crystal; symmetry; theory; formation energy [eV atom⁻¹]
orthorhombic inverse perovskite Ca3SiO; Pnma, no. 62; DFT (r2SCAN); -1.64
Sr3LaCo2H12; Pn-3m, no. 224; DFT (r2SCAN); -0.57